Computed values

At the harmonic free energies on rev-vdW-DF2 level, NH3-covered Hf/N-terminated HfN(100) (supercell area of 1.03 nm²) (remark: not checked against measurements; rough, and ignores reactions) shows a θeq(200 °C, 10 Pa NH3) of 0.0 per nm², a θeq(300 °C, 10 Pa NH3) of 0.0 per nm² and a θeq(400 °C, 10 Pa NH3) of 0.0 per nm².

At the harmonic free energies on RPBE//rev-vdW-DF2 level, NH3-covered Al-terminated Al3Ta(110) (supercell area of 1.4 nm²) (remark: not checked against measurements; rough, and ignores reactions) shows a θeq(200 °C, 10 Pa NH3) of 0.0 per nm², a θeq(300 °C, 10 Pa NH3) of 0.0 per nm² and a θeq(400 °C, 10 Pa NH3) of 0.0 per nm².